DFT results

r2SCAN+rVV10 on rescaled rev-vdW-DF2 geometries run on substitutional Mg at the Rh site 2.3 Å below the Al/Rh-terminated RhAl(110) surface (remark: the same calculation in rev-vdW-DF2 missed its lab check on pure metals) finished: substitution energy (Mg taken from solid Mg, Rh returned to solid Rh) = 2.09 eV, segregation energy (from the like site 4.3 Å deep, negative if this site is favored) = -0.81 eV
r2SCAN+rVV10 run on freestanding (011)-oriented HfO2 thin film 12 cation layers thick, cut from the ferroelectric orthorhombic Pca2_1 phase, polar axis c, with 3 H2O taken up on each face and 1 × (H⁺ taken off on the positive face and H⁺ added on the negative face) per 37 Å² cell (remark: not checked against measurements) finished: mean bond length of O bound to 3 cations (at the polarization's positive face) = 2.10 Å, mean Bader charge of O bound to 3 cations (at the polarization's positive face) = -1.31 e, mean bond length of OH bound to 1 cation (at the polarization's positive face) = 2.06 Å, mean Bader charge of OH bound to 1 cation (at the polarization's positive face) = -0.68 e, mean bond length of OH bound to 2 cations (at the polarization's positive face) = 2.15 Å, mean Bader charge of OH bound to 2 cations (at the polarization's positive face) = -0.69 e
r2SCAN+rVV10 run on otherwise H-covered Si(001)-2×1, band of the Ge-H stretch of GeH bonded to Ge and two Si (2 modes per cell) at the reacting site after the step Cl* + H* → HCl(g) (with one atom from each of two neighbouring top atoms that aren't dimerised (GeH-Cl and GeH-H); each site atom also has an outer H), 2.4 nm² cell (remark: the product may have lower forms) finished: harmonic wavenumber of the band's lowest mode = 2071 cm-1, harmonic wavenumber of the band's highest mode = 2077 cm-1, harmonic wavenumber (as seen by a field normal to the surface) = 2077 cm-1, harmonic wavenumber (as seen by a field parallel to the surface) = 2071 cm-1
r2SCAN + SOC + Boltzmann transport with a constant mean free path run on hexagonal palladium silicide (Pd2Si) (space group P-62m, hexagonal), r2SCAN structure (remark: the same calculation in r2SCAN missed its lab check; the mean Hall coefficient's sign depends on the scattering that is assumed) finished: ordinary weak-field Hall coefficient at 295 K (negative if electron-like) (field along a) = 5.89 ×10⁻¹⁰ m³/C, ordinary weak-field Hall coefficient at 295 K (negative if electron-like) (field along c) = -5.28 ×10⁻¹⁰ m³/C, ordinary weak-field Hall coefficient at 295 K (negative if electron-like) (averaged over directions) = 2.17 ×10⁻¹⁰ m³/C
harmonic transition-state theory on rev-vdW-DF2 run on reaction Ir(acac)3* → Ir(CH3C(O)CC(CH3)O)(acac)2* + H* on Ir(111) precovered with 5.0 O per nm², 1.61 nm² cell, acac: acetylacetonate (remark: this method missed its lab check on clean surfaces' barriers; any barrier to entering the layer is left out; may be too fast, as any rise to the separated fragments isn't counted) finished: log10 of the reaction probability per collision from the gas (300 °C, if the layer doesn't block it) = -0.2
RPBE//r2SCAN+rVV10 run on bare (100) face of TiN, (cyclopentadienyl)trimethoxohafnium adsorbed, 1.16 nm² cell (remark: not checked against measurements; crowded by its periodic images) finished: molecular adsorption energy (negative if bound) = -0.21 eV
transition-state theory on r2SCAN+rVV10 run on non-crystalline Nb2O5, one H2 molecule, at one cell's bottleneck, in a ring of 5 Nb and 5 O atoms, centred 1.75 Å from the nearest atom of the undisturbed glass, closest contact H to O 2.12 Å (remark: not checked against measurements; a learned potential made the glass; uncertain by an order of magnitude or more; a real film may be far more permeable) finished: log10 of the permeability in mol/(m s Pa) (that cell's, dilute gas, 25 °C) = -31.9, log10 of the permeability in mol/(m s Pa) (that cell's, dilute gas, 200 °C) = -25.0, log10 of the permeability in mol/(m s Pa) (that cell's, dilute gas, 400 °C) = -21.5
LDA run on polar ZrO2 (Pca2_1, No. 29) with 12.5% overall cation-site Y occupancy built up by successively filling adjacent cation layers parallel to the bc plane and 3.12% of the O positions left empty to compensate, stress-free, Zr28Y4O62 cell, uniform polarization reversal through the tetragonal structure (remark: the polar phase is strongly distorted; includes an atom's hop to another site) finished: spontaneous polarization (half the charge switched along c) = 31.8 μC/cm²
r2SCAN run on reduced-density amorphous InGaZnO4 (ρ = 4.75 g cm⁻³), O atom (bonded to 1 In, 1 Ga and 1 Zn; 3.97 Å from the defect) at interstitial H (charge -1; as a hydroxyl; nearest metals Ga at 2.3 Å, Zn at 2.5 Å, Ga at 2.7 Å, Ga at 2.8 Å and Zn at 3.0 Å) (remark: not checked against measurements; a learned potential made the glass; it may ionize in a larger cell; metals trap two of the electrons, and in HSE06 such forms are almost never as stable as charge +1; includes a lasting rearrangement of the glass; without the cell's charged background, about 0.2 eV higher per unit of positive charge; with the core hole its sign may differ) finished: initial-state O 1s binding-energy shift (relative to its element's mean in the defect-free film) = -0.29 eV, initial-state O 1s binding-energy shift (relative to the same atom without the defect) = -0.48 eV
PBE0-D3(BJ)//ωB97X-D3(BJ) run on the gas-phase reaction Ti(N(CH3)2)4 + cyclo[CH2SiH2CH2SiH2] → Ti(CH2SiH2CH2SiH2N(CH3)2)(N(CH3)2)3, second reactant: a molecular model of a carbosilane ring of two Si; surface modeled: a low-k organosilicate (remark: not checked against measurements; another of the model's groups binds in the highest saddle, which may lie too low) finished: activation enthalpy at 298 K (from separated reactants, singlet path) = 60.5 kJ/mol
ωB97M-V/SMD//B3LYP-D4 run on hydrolytic cleavage of the gallium–arsenic bond of the GaAs model compound Ga(OH)2(H2O)-AsH2 by H2O in an aqueous medium, 2 further explicit waters, in pure water, hydrolysis (remark: this method missed its lab check; the metal has fewer neighbors than in many solids, so may react far more easily than its film; the metal may hold too few waters; ωB97M-V's barriers on metals are below measured ones) finished: gas-phase electronic part of the Gibbs energy barrier at 25 °C = -40.3 kJ/mol, continuum solvation part of the Gibbs energy barrier at 25 °C = 69.7 kJ/mol, zero-point part of the Gibbs energy barrier at 25 °C = -1.1 kJ/mol, thermal enthalpy part of the Gibbs energy barrier at 25 °C = -6.9 kJ/mol, entropic (-TΔS) part of the Gibbs energy barrier at 25 °C = 59.2 kJ/mol
CCSD(T)//PBE0-D3(BJ) run on gas-phase reaction MoO2Cl2(NH2Me) → MoO2Cl2 + MeNH2 finished: bond dissociation enthalpy at 298 K = 90.6 kJ/mol
r2SCAN run on tetragonal rutile tin dioxide, Sn-site vanadium, charge +1 (remark: such values missed their lab check) finished: initial-state O 1s binding-energy shift from the perfect crystal (mean over 2 atoms 1.9 Å from the defect's centre, the 3rd highest in value of 3 sorts there) = 0.56 eV, initial-state O 1s binding-energy shift from the perfect crystal (mean over 2 atoms 1.9 Å from the defect's centre, the 2nd highest in value of 3 sorts there) = 0.80 eV, initial-state O 1s binding-energy shift from the perfect crystal (mean over 2 atoms 1.9 Å from the defect's centre, the highest in value of 3 sorts there) = 0.86 eV, initial-state O 1s binding-energy shift from the perfect crystal (mean over 3 atoms 3.6 Å from the defect's centre) = 0.29 eV, initial-state O 1s binding-energy shift from the perfect crystal (one atom 3.7 Å from the defect's centre) = 0.29 eV
rev-vdW-DF2 run on NiBr2 (space group R-3m) (remark: open d shells are described poorly without a U) finished: highest phonon frequency, without LO-TO splitting = 206 cm-1, zero-point energy = 0.025 eV/atom, vibrational entropy at 298 K per mole of formula units = 115.6 J/(mol K)
r2SCAN with semicore states run on amorphous indium-zinc oxide (5:1 In:Zn), O atom (bonded to 2 In and 1 Zn at 1.92 to 2.07 Å), defect-free, quenched sample 1 (remark: such values missed their lab check; a learned potential made the glass; the sign means little, as η is near 1) finished: quadrupole coupling C_Q of ¹⁷O = 4.62 MHz
PBE0-D3(BJ)//ωB97X-D3(BJ) run on gaseous CH3CHF, name: 1-fluoroethyl radical finished: adiabatic ionization energy = 7.92 eV
TASK on r2SCAN geometries run on hexagonal SiC (4H, P6₃mc) containing 7.6×10²⁰ Sb atoms/cm³ in place of 1.56% of the C atoms, periodic array of neutral dopants, site beside 4 Si (hexagonal), at the undoped r2SCAN lattice, site symmetry 3m, no spin-orbit coupling (remark: the same calculation in HSE06 missed its lab check; another form is close in energy, and other methods may prefer it) finished: optical effective mass of the electrons = 0.408 m_e, unscreened plasma energy = 1.60 eV
LDA + Kubo-Greenwood on PBEsol geometries run on ZrN (space group Fm-3m), randomly placed Si atoms on Zr sites, 2.9 per 100 lattice sites, or 6% of the Zr sites, atoms at rest, averaged over directions (remark: not checked against measurements) finished: residual resistivity = 30.1 μΩ cm, residual resistivity per defect concentration = 10 μΩ cm per % of sites
r2SCAN-D4//ωB97X-D3(BJ) run on the gas-phase dissociative electron attachment e⁻ + RuH4 → RuH3⁻ + H (remark: not checked against measurements; a ground state's spin is unsure) finished: thermochemical threshold energy at 0 K = 1.88 eV
ωB97M-V//PBE0-D3(BJ) run on gas-phase reaction CoH(PF3)4 → CoH(PF3)3 + PF3 (remark: this method missed its lab check) finished: reaction enthalpy at 298 K = 186.0 kJ/mol
transition-state theory on rev-vdW-DF2//r2SCAN+rVV10 (no better than guessing on published processes) run on bare Cu(111) vs. methylated a-SiO2 as a SiOCH model (2.8 nm⁻² Si-CH3, 1.4 nm⁻² OH), initial uptake of (diisopropylamino)silane with no inhibitor, precursor at 10 Pa (remark: this method missed its lab check on sticking probabilities; first steps on ideal surfaces, not a film's selectivity; one patch of a glass that a learned potential made; the slab may have a lower form; this approach missed its lab check on selectivity; uptake on Cu(111) may be too high) finished: log10 of the uptake rate on Cu(111) over that on SiOCH (150 °C) = 3.7, log10 of the uptake rate on Cu(111) over that on SiOCH (250 °C) = 4.3, log10 of the uptake rate on Cu(111) over that on SiOCH (350 °C) = 4.7
r2SCAN run on polar orthorhombic (Pca21) HfO2 with In on 6.25% of the cation sites and Ta on 6.25% of the cation sites, stress-free, one quasi-random Hf28In2Ta2O64 cell, single domain, axis 1 the long one and 3 along the polarization as counted from fluorite (remark: not checked against measurements) finished: piezoelectric constant e33 = -1.33 C/m², piezoelectric constant e31 = -2.14 C/m², piezoelectric constant e32 = -1.47 C/m², piezoelectric constant e15 = -0.33 C/m², piezoelectric constant e24 = 0.62 C/m²
DLPNO-CCSD(T)/CBS//B3LYP-D4 plus ωB97M-V/SMD solvation run on aqueous reaction H2O2 + H16O2Si10 (SMILES O[Si]1(O)[SiH]2[SiH2][SiH]3[SiH2][SiH]([SiH2]2)[SiH2][SiH]1[SiH2]3) → H2O + H16O3Si10 (SMILES O[Si]1(O)O[SiH]2[SiH2][SiH]3[SiH2][SiH]([SiH2]2)[SiH2][SiH]1[SiH2]3), undissociated molecules at 1 mol/L in pure water, no explicit solvent (remark: checked against only a few measurements) finished: Gibbs energy of reaction at 25 °C = -522.5 kJ/mol
CCSD(T)//ωB97X-D3(BJ) run on gaseous PbH3, name: lead trihydride (remark: not checked against measurements) finished: vertical ionization energy = 8.28 eV, adiabatic ionization energy = 7.46 eV, vertical electron affinity = 1.60 eV, adiabatic electron affinity = 2.22 eV, anion vertical detachment energy = 2.65 eV